| Formula | Case | Method | Remark | Result |
|---|---|---|---|---|
| subsurface P interstitial at the Ir(211) stepped surface | 1.4 P atoms/nm², lowest-energy site 2.15–4.3 Å below the surface | rev-vdW-DF2 | metastable, as a structure with a displaced host atom lies over 1 eV lower | height of P relative to the top atomic plane of the clean surface -3.60 Å; shortest d(P–Ir) 2.19 Å; QTAIM charge of P 0.65 e |
| zinc-blende Si0.5Ge0.5 | defect pair of antimony incorporated on the silicon sublattice and boron incorporated on the silicon sublattice (Sb_Si–B_Si), an ordered alloy, charge 0, atom: B with 4 Ge at 2.12 to 2.14 Å, part of the defect | PBEsol ΔSCF on r²SCAN geometries | such values missed their lab check, which had only other elements; one k-point can split like atoms by about 0.3 eV | B 1s core-level binding energy shift relative to substitutional B on the Ge site in charge state -1 0.66 eV |
| amorphous indium gallium zinc oxide with an atomic ratio of In:Ga:Zn = 1:3:2 | O atom (bonded to 2 Ga and 1 Zn; 3.71 Å from the defect) at an O vacancy (charge +2; the missing O was bonded to 3 Ga and 1 Zn; nearest metals Ga at 2.1 Å, Ga at 2.3 Å, Ga at 2.3 Å, Zn at 2.4 Å and Ga at 3.0 Å) | r2SCAN meta-GGA | not checked against measurements; a learned potential made the glass; without the cell's charged background, about 0.2 eV higher per unit of positive charge; with the core hole its sign may differ | O 1s binding energy shift in the initial-state approximation, relative to the O mean in the pristine film 0.17 eV; O 1s binding energy shift in the initial-state approximation, relative to the same atom without the defect 0.15 eV |
| bare ZrO2(001) (monoclinic, rearranged, 0.9 HF adsorbed per nm²) | 1.07 nm² surface cell | r²SCAN+rVV10 | from a provisional projection | pre-modification mean ICOHP of the back bonds to Zr that survive, at surface O that becomes bonded to 1 added H -6.33 eV; final-state average ICOHP of the unbroken back bonds to Zr of surface O atoms having 1 added H neighbors -3.92 eV |